Simulation summary

Task: estimate the PBE result for Ge4Si [C2/m] (+0.8% biaxial strain in the (100) plane).
Answer: energy difference ΔE with respect to the unstrained lattice 1.500 meV/atom and ⟨σ∥⟩ (tension positive) 1.199 GPa

Q: What does PBEsol give for SnSi2Ge3 [Imm2] (-1% uniaxial strain along [001])?
A: The frequency of the lowest Γ-point optical mode (negative values denote imaginary frequencies) is 61.30 1/cm.

Task: estimate the PBE result for hexagonal TaB₂ (tantalum diboride) [No. 191] (fixed VB₂ cell).
Answer: mean NN distance 1.920 angstrom and mean distance between the tantalum site and the 12 closest atoms 2.299 angstrom

Task: estimate the PW91 result for tetragonal Cu₃Ir₃V₂ [No. 115] (pressure: 10 GPa).
Answer: DOS within ~0.2 eV of EF 0.974 states/eV per atom

Q: What does PBEsol give for tetragonal SnSiC₂ [No. 115] (biaxial ε∥ = +0.5%, (100) plane) (remark: without LO-TO splitting)?
A: The highest phonon wavenumber at q = 0 (without LO–TO splitting) is 700 1/cm.

Task: estimate the SCAN result for tetragonal TiNb₂Hf₂C₅ [No. 107] (pressure: 8 GPa).
Answer: DOS within ~0.2 eV of EF 0.253 states/eV per atom

Task: estimate the r2SCAN result for orthorhombic CdPbSSe [No. 25] (remark: doubtful).
Answer: hole effective mass (harmonic mean over directions) 0.734 m_e

Q: What does r2SCAN give for KNa2Mn2F7 [I4/mmm]?
A: The magnetic moment per atom is 0.00 μB/atom.

Task: estimate the PBE result for Tm [P63/mmc].
Answer: DOS within ~0.2 eV of EF 7.610 states/eV per atom, Fermi velocity averaged over the Fermi surface 0.477 10⁵ m/s, spin polarization near the Fermi level -86.57 % and max. atomic spin moment ms 1.194 μ_B
As measured, it has an ordered moment of 7 μB (hexagonal, for Tm, neutron diffraction).

Task: estimate the PBE result for orthorhombic MoCr₂O₉ [No. 65].
Answer: ρ_calc 3.476 g/cm³, mean NN distance 1.823 angstrom, lattice constant a 7.024 angstrom, unit-cell edge length b 12.62 angstrom, c-axis length 3.707 angstrom and mean distance between the chromium site and the 6 closest atoms 1.823 angstrom

Q: What does PET-OMAD-S (machine-learned potential) give for orthorhombic V₂SeS [No. 59] (biaxial ε∥ = +1.6%, (010) plane)?
A: The energy difference ΔE with respect to the unstrained lattice is 4.687 meV/atom and the ⟨σ∥⟩ (tension positive) is 3.199 GPa.

Task: estimate the GFN1-xTB (tight binding) result for trigonal GaInN₂ [No. 156].
Answer: frequency of the lowest Γ-point optical mode (negative values denote imaginary frequencies) 78.75 1/cm